Calculated properties

r2SCAN+U predicts that Ag2NiF8 in P21/c, monoclinic has a heat of formation of -1.50 eV per atom.
DFT-r2SCAN gives VW3Mo6 in P21/m, monoclinic a heat of formation of -0.05 eV per atom.
r2SCAN+rVV10 gives FrHgAs in P63/mmc, hexagonal a heat of formation of -0.41 eV per atom.
DFT-r2SCAN predicts that Li3La2NpS6 in C2/m, monoclinic has a heat of formation of -2.02 eV per atom.
DFT-r2SCAN predicts that VNi5Pt6 in Cmmm, orthorhombic has a heat of formation of -0.26 eV per atom.
r2SCAN+rVV10 predicts that NbS2BrCl in P-1, triclinic has a heat of formation of -1.15 eV per atom.
DFT-r2SCAN predicts that TiMo2 in Fmmm, orthorhombic has a heat of formation of -0.06 eV per atom.
DFT-r2SCAN gives LaRh3As2 in C2/m a heat of formation of -0.96 eV per atom.
DFT-r2SCAN gives V4MoAl in P4/mmm a heat of formation of -0.17 eV per atom.
DFT-r2SCAN gives CoNi6Pd in P4/mmm, tetragonal a heat of formation of 0.02 eV per atom.
DFT-r2SCAN gives Ca3Cu2Al9 in Immm, orthorhombic a heat of formation of -0.28 eV per atom.
DFT-r2SCAN predicts that Cr2NiIr in P4/mmm, tetragonal has a heat of formation of -0.14 eV per atom.